Simulation summary

| Crystal | Case | Method | Remark | ⁶⁷Zn quadrupole coupling C_Q (eQV_zz/h) [MHz] |
|---|---|---|---|---|
| amorphous InGaZnO4 | Zn atom (bonded to 4 O; to 5 O without the defect; 3.55 Å from the defect) at an O vacancy (charge +2; the missing O was bonded to 1 In, 1 Ga and 1 Zn; nearest metals In at 1.7 Å, Zn at 2.1 Å, Zn at 3.0 Å, Ga at 3.1 Å and Ga at 3.4 Å) | HSE06 on r²SCAN geometries | such values missed their lab check; a learned potential made the glass; includes a lasting rearrangement of the glass | -25.5 |